{"compound": "Σ75 (7-51)[11-2] symmetric tilt grain boundary in rock-salt TiN", "method": "r2SCAN meta-GGA", "remark": "not checked against measurements", "work of separation relative to the crystal's relaxed free surfaces [J/m^2]": 3.18, "work of cohesion of the perfect crystal across the grain-boundary planes [J/m^2]": 5.54}
{"compound": "electron-impact polar dissociation of Y(SH) gas to SH⁻ + Y⁺", "method": "PBE0-D3(BJ)//ωB97X-D3(BJ)", "remark": "not checked against measurements; a ground state's spin is unsure", "thermodynamic threshold (T = 0 K) [eV]": 7.86}
{"compound": "amorphous Ta2O5 with 4.7 OH/nm²", "system": "tetrakis(dimethylamido)hafnium adsorbed on a full inhibitor layer of (dimethylamino)trimethylsilane (bound by SiMe3(NMe2) + H* → SiC3H9* + C2H7N; 3.9 per nm²), lateral cell area 1.27 nm², under 10 Pa of gas", "method": "transition-state theory on optB88-vdW//r2SCAN+rVV10", "remark": "not checked against measurements; one patch of a glass that a learned potential made; the slab has a lower form; with estimated vibrations", "log10 of the equilibrium site occupancy (fraction of sites) by the intact molecule at 250 °C, neglecting reactions": -6.9}
{"compound": "first transition state in the aqueous cleavage of the Si-Ge bond of Si(OSiH3)(GeH3)2-GeH3 (a cluster model of SiGe under its native oxide) by HF", "system": "3 further explicit waters, etchant at 1 mol/L, associative path; at this point: Si-F forms and 2 H transfers", "method": "ωB97M-V/SMD//B3LYP-D4", "bond order (Wiberg) of the Si–Ge linkage to the departing fragment": 0.94, "charge of the central Si in Knizia's intrinsic atomic orbital scheme [e]": 0.66, "intrinsic atomic orbital (IAO) charge of the departing germanium [e]": 0.21, "Wiberg bond order of the Si–F bond being formed": 0.28}
{"compound": "m-HfO2", "system": "Ta interstitial (Ta_i), charge +2, spin 1/2, about C1 symmetry, nucleus: O with 1 Ta at 2.12 Å and 4 Hf at 2.13 to 2.44 Å, 2.12 Å from the atom with the most spin", "method": "HSE06 hybrid DFT", "isotropic ¹⁷O HFCC [MHz]": -6.46, "anisotropic part b of the ¹⁷O hyperfine interaction (A∥ = a_iso + 2b) [MHz]": -2.71, "spin-up minus spin-down electron count in the atom's Voronoi cell [electrons]": 0.025, "Ns↑ − Ns↓ in the atom's PAW sphere [electrons]": 0.001, "p-projected spin magnetization within the atom's PAW sphere [electrons]": 0.009}
{"compound": "H3PO4-assisted hydrolysis of the Si–N bond in the SiCN cluster model Si(NH2)3-N(CH3)2 in aqueous solution", "system": "associative pathway, 3 additional explicit waters, etchant concentration 1 mol/L", "method": "ωB97M-V/C-PCM//B3LYP-D4", "remark": "this method missed its lab check; the change with temperature is unreliable; probably overstates the barrier, as another protonated group would leave first; ωB97M-V's Si-N barriers are far below those from measured etch rates", "log10 of the pseudo-first-order Eyring rate constant per bond in s⁻¹ at 80 °C and 1 mol/L etchant": 2.2, "log10 of the pseudo-first-order Eyring rate constant per bond in s⁻¹ at 160 °C and 1 mol/L etchant": 4.4}
{"compound": "PbNb3S6", "space_group": "P63/mcm", "system": "r2SCAN structure", "method": "DFT (PBEsol)", "ρλ along the a axis at constant λ [×10⁻¹⁶ Ω m²]": 26.3, "c-axis ρ₀λ figure of merit in the constant-mean-free-path approximation [×10⁻¹⁶ Ω m²]": 496, "resistivity × mean free path (constant MFP, based on direction-averaged conductivity) [×10⁻¹⁶ Ω m²]": 38.5}
{"compound": "melt-quenched amorphous InGaZnO4 (quench rate 3 K/ps)", "system": "Ga atom (bonded to 4 O at 1.80 to 1.88 Å), defect-free quenched configuration #5", "method": "r2SCAN meta-GGA", "remark": "such values missed their lab check; a learned potential made the glass; the sign means little, as η is near 1", "⁷¹Ga C_Q [MHz]": -10.7, "EFG tensor asymmetry": 0.97}
{"compound": "polar orthorhombic (Pca21) HfO2 with Ca on 3.12% of the cation sites and compensating vacancies on 1.56% of the O sites", "system": "(001) film at +2% biaxial strain, one quasi-random Hf31CaO63 cell, uniform polarization reversal with oxygen crossing the cation planes, through Pbcm", "method": "HSE06 on r2SCAN+rVV10 geometries", "computed Eg (at the transition state) [eV]": 4.65}
{"compound": "gaseous Ni(dmap)", "system": "name: (1-dimethylamino-2-propoxo)nickel", "method": "ωB97X-D3(BJ)", "distance between the nickel and oxygen atoms [Å]": 1.856, "distance between the nickel and nitrogen atoms [Å]": 2.017, "N–Ni–O angle [°]": 94}
{"compound": "rutile SnO2", "system": "Sn-site Au (Au_Sn), +1 charge state, 1 × 10²⁰ defects per cm³, excluding phonon scattering by free carriers", "method": "HSE06 (partly with r2SCAN force constants) + T-matrix and Boltzmann transport", "remark": "the same calculation in r2SCAN missed its lab check on dopants that give free carriers; the defect's scattering is probably a little low", "average inverse relaxation time for phonon-defect scattering at 1.5 THz [ns⁻¹]": 0.69, "average inverse relaxation time for phonon-defect scattering at 2 THz [ns⁻¹]": 2.2, "average inverse relaxation time for phonon-defect scattering at 3 THz [ns⁻¹]": 13, "average inverse relaxation time for phonon-defect scattering at 4 THz [ns⁻¹]": 41, "average inverse relaxation time for phonon-defect scattering at 6 THz [ns⁻¹]": 51, "average inverse relaxation time for phonon-defect scattering at 8 THz [ns⁻¹]": 73}
{"compound": "beta-Ga2O3", "space_group": "#12", "system": "C interstitial (C_i), ground-state structure at each charge state q", "method": "HSE06 hybrid DFT", "remark": "not checked against measurements", "(+2/0) CTL above the VBM [eV]": 3.41, "∂(ε(+2/0) − E_VBM)/∂P [meV/GPa]": 5, "pressure derivative of the (+2/0) level depth below the conduction-band minimum [meV/GPa]": 41}